{"compound": "Ba2Al2O5", "space_group": "Imma", "system": "interstitial O, in the growth that favours it most", "method": "r2SCAN with HSE06 band edges", "remark": "further charges may be stable; The perfect crystal gains by a distortion that a defect or a carrier set off in another calculation, so it is probably unstable at 0 K, and these numbers are for the undistorted form", "energy of defect formation with the Fermi level at the gap centre [eV]": -0.51}
{"compound": "Ba2Cd2As3", "space_group": "C2/m", "method": "r2SCAN + SOC", "remark": "The undoped crystal's own electrons and holes change the coefficient by 10 μV/K or more up to 10¹⁹ per cm³ at 600 K and up to 10¹⁹ at 900 K, and the second set's often at heavier doping and lower temperature too. Those values hang on the gap, and on giving electrons and holes the same relaxation time. r2SCAN usually makes a gap too narrow. HSE06 gives these bands a gap of 0.65 eV", "intrinsic S at 300 K [uV/K]": -88}
{"compound": "In4AuCu2", "space_group": "#166", "method": "DFT (r2SCAN)", "electric field gradient (EFG) V_zz at gold nuclei [×10²¹ V/m²]": -23.5, "gold electric field gradient (EFG) asymmetry parameter": 0.01}
{"compound": "NbCaBa2O6", "space_group": "#225", "method": "DFT (r2SCAN)", "spin-wave stiffness constant D [meV Å²]": 658, "exchange stiffness constant A_ex [pJ/m]": 1.7}
{"compound": "FeGe4P4", "space_group": "#1", "method": "DFT (r2SCAN)", "hole polaron effective mass [m0]": 2.1}
{"compound": "NaFeMo2O8", "space_group": "C2/c", "system": "at 300 K", "method": "r2SCAN+U", "κ_lat (a axis) [W/(m K)]": 2.1, "κ_L along b [W/(m K)]": 1.4, "phonon thermal conductivity parallel to c [W/(m K)]": 1.0}
{"compound": "AuCu2Pd", "space_group": "#123", "method": "DFT (r2SCAN)", "electric field gradient (EFG) V_zz at gold nuclei [×10²¹ V/m²]": 12.8, "gold electric field gradient (EFG) asymmetry parameter": 0.00, "Au NQCC (absolute value) [MHz]": 169, "highest-frequency Au NQR line [MHz]": 84.5}
{"compound": "IrNiSrGe2", "space_group": "#119", "method": "DFT (r2SCAN)", "electric field gradient (EFG) V_zz at iridium nuclei [×10²¹ V/m²]": -7.23, "iridium electric field gradient (EFG) asymmetry parameter": 0.00, "Ir NQCC (absolute value) [MHz]": 143, "highest-frequency Ir NQR line [MHz]": 71.4}
{"compound": "SbAs2P", "space_group": "#6", "method": "r2SCAN+rVV10", "rms vibrational amplitude of P in the a direction at 298 K [Å]": 0.125, "rms vibrational amplitude of P in the b direction at 298 K [Å]": 0.101, "square root of the c-axis mean-square displacement (MSD) of P at 298 K [Å]": 0.114}
{"compound": "EuLi4N2", "space_group": "#141", "method": "r2SCAN+U", "T_CW [K]": 58}
{"compound": "OsBr3Cl", "space_group": "#9", "method": "r2SCAN+rVV10", "electric field gradient (EFG) V_zz at osmium nuclei [×10²¹ V/m²]": 23.9, "osmium electric field gradient (EFG) asymmetry parameter": 0.55, "Os NQCC (absolute value) [MHz]": 498, "highest-frequency Os NQR line [MHz]": 261}
{"compound": "mullite-type Bi2Al4O9(100)/tetragonal Bi2O2Se(103) heterojunction", "method": "r2SCAN+rVV10 with HSE06 band edges", "remark": "this method missed its lab check", "electron barrier from Bi2O2Se into Bi2Al4O9 [eV]": 1.95}
{"compound": "AlPd8Ni2", "space_group": "#12", "method": "r2SCAN + SOC", "magnetic anisotropy constant K [MJ/m³]": 0.18, "magnetic anisotropy energy (MAE) [meV per magnetic atom]": 0.089, "μ₀H_K [T]": 1.8, "magnetic hardness parameter κ": 1.91, "upper limit of the energy product [kJ/m³]": 13}
{"compound": "amorphous La2Si2O7", "system": "interstitial Ag, mean over sites", "method": "hybrid DFT (HSE06)", "remark": "this method missed its lab check; a learned potential made the glass", "vertical charge transition level above the VBM, charge -1 to 0 [eV]": 2.71, "vertical transition level (-1 → 0), depth below the conduction band minimum [eV]": 3.13}
{"compound": "BiAg4F8", "space_group": "#166", "method": "hybrid DFT (HSE06)", "theoretical band gap E_g [eV]": 0.11}
{"compound": "NiCa4O6", "space_group": "#167", "system": "hole carriers", "method": "HSE06 + SOC", "remark": "The holes are so heavy that they may hop rather than move in bands, which the calculation assumes", "Seebeck coefficient S at T = 300 K and doping concentration 1e+18 cm⁻³ [uV/K]": 776, "Seebeck coefficient S at T = 300 K and doping concentration 1e+19 cm⁻³ [uV/K]": 578, "Seebeck coefficient S at T = 300 K and doping concentration 1e+20 cm⁻³ [uV/K]": 380, "Seebeck coefficient S at T = 300 K and doping concentration 1e+21 cm⁻³ [uV/K]": 187}